How well do first-principles methods describe Rb2CdP2Se6 (P21/c)?

Density: calculated: r²SCAN+rVV10 4.26 g/cm³ | measured: 4.18 g/cm³ (monoclinic, calculated from X-ray cell)
Band gap: calculated: r²SCAN+rVV10 2.24 eV; HSE06 2.84 eV | measured: 2.66 eV (optical gap, monoclinic, single crystal, single-crystal transmission); 2.58 eV (monoclinic)